Formula & System & Functional & Remark & Electronic free energy relative to its polar form with 10×10¹³ holes per cm² [meV per 5-atom cell] & Electronic free energy relative to its polar form with 3×10¹³ holes per cm² [meV per 5-atom cell] & Electronic free energy relative to its polar form with 1×10¹³ holes per cm² [meV per 5-atom cell] & Electronic free energy relative to its polar form with no carriers [meV per 5-atom cell] & Electronic free energy relative to its polar form with 1×10¹³ electrons per cm² [meV per 5-atom cell] & Electronic free energy relative to its polar form with 3×10¹³ electrons per cm² [meV per 5-atom cell] \\
\hline
α-In2Se3-type monolayer of In2S3 at the transition state of uniform polarization reversal & the polar form is taken with its fourfold metal below and sixfold above, doped by two symmetric gates, carriers at 300 K, atoms held fixed & DFT-PBEsol & not checked against measurements & 49.90 & 35.51 & 31.60 & 29.75 & 31.37 & 34.54 \\